C10H10Cl2O3 (space group P21) by r²SCAN+rVV10 → ΔE_f -0.30 eV atom⁻¹
tetragonal Ni6FeAs (space group P4/mmm) by r²SCAN → ρ × λ (worst axis) 13.1 ×10⁻¹⁶ Ω m², spin polarization P of the electric current 74 %
RaMn2O3 (space group Immm) by HSE → calculated E_g^dir 2.80 eV, calculated E_g (with SOC) 2.53 eV
monoclinic SnAg2Sc8 (space group C2/m) by r²SCAN → net magnetic moment μ 0.00 Bohr magnetons per atom
NdCdCr2O8 (space group I-4m2) by HSE (remark: 4f levels left out) → calculated E_g 1.71 eV
Ni12Sn3Si (space group P4/mmm) by r²SCAN → number of 3d electrons per nickel atom in filled states 8.9, barycentre of the filled part of the Ni 3d band referenced to the Fermi energy -1.90 eV, number of 5s electrons per tin atom in filled states 1.5, barycentre of the filled part of the Sn 5s band referenced to the Fermi energy -8.57 eV, number of 5p electrons per tin atom in filled states 2.9, barycentre of the filled part of the Sn 5p band referenced to the Fermi energy -4.63 eV
tetragonal AlMnRu2 (space group P4/mmm) by r²SCAN → CIELAB lightness 77, CIE 1976 a* coordinate 2, yellowness (b*) 2, CIELAB chroma 3
cubic RuTlCs2F6 (space group Fm-3m) by r²SCAN with spin–orbit coupling → spin magnetization 0.06 T